| Compound | Space group | Case | Functional | Remark | Result |
|---|---|---|---|---|---|
| beta-Si3N4 | No. 176 | germanium substituting for nitrogen, at the N site with 3 Si neighbors (average distance 1.73 Å), spin moment 1 μB in the 0 charge state and 0 μB in the -1 charge state, with the -1 charge state in a metastable structure | DD-r2SCAN | one charge is never the lowest (negative U); such values missed their lab check | vertical emission energy for radiative electron capture at charge state 0 1.37 eV; vertical defect-to-conduction-band transition energy, initial charge -1 2.86 eV; E_em for hole capture at q = -1 (vertical, if radiative) 4.10 eV; Franck-Condon photoionization energy for hole release from charge 0 5.58 eV |
| alpha-quartz SiO2 | No. 154 | defect pair of the copper interstitial and tin substituting for silicon, charge state +1 | r²SCAN | - | Bader charge on a single O atom at 1.2 Å from the defect centre -1.43 e; Bader charge on a single O atom at 1.7 Å from the defect centre -1.44 e; Bader charge on a single Si atom at 2.8 Å from the defect centre 3.25 e; Bader charge on a single O atom at 2.8 Å from the defect centre -1.42 e; Bader charge on a single Si atom at 3.0 Å from the defect centre 3.25 e; Bader charge on a single O atom at 3.1 Å from the defect centre -1.41 e |